First-principles data

Ca2N2Se in C2/c was studied in OFR2 (remark: doubtful: it includes the strain energy of another functional's geometry), where its enthalpy of formation equals -1.17 eV/atom.
WNiCu2 in P4mm was studied in MACE-MPA-0 (machine-learned potential), where its enthalpy of formation equals 0.10 eV/atom.
Within DFT (LDA), AgIn2AlF6 in Fm-3m (remark: doubtful: it includes the strain energy of another functional's geometry) is found to have an enthalpy of formation of -2.35 eV/atom.
Within DFT (r2SCAN), InHCl in I4/mmm is found to have an enthalpy of formation of -0.63 eV/atom.
KTaF6 in Fm-3m was studied in TM, where its enthalpy of formation equals -3.23 eV/atom.
Within AM05, Cu2ZrSTe2 in C2/m (remark: doubtful: it includes the strain energy of another functional's geometry) is found to have an enthalpy of formation of -0.63 eV/atom.
Within LAK, CuIn3N2S2 in P-4m2 is found to have an enthalpy of formation of -0.44 eV/atom.
Within hybrid DFT (HSE06), Sr2PdPtBi2 in Pc is found to have an enthalpy of formation of -0.87 eV/atom.
CoNiGeSi3 in R3m was studied in DFT (r2SCAN), where its enthalpy of formation equals -0.32 eV/atom.
Y2GaTe in R-3m was studied in vdW-DF3-opt1, where its enthalpy of formation equals -1.02 eV/atom.
Mg2Sc2Zr in I4/mmm was studied in TM, where its enthalpy of formation equals -0.06 eV/atom.
KTlS in P3m1 was studied in DFT-PBEsol, where its enthalpy of formation equals -0.71 eV/atom.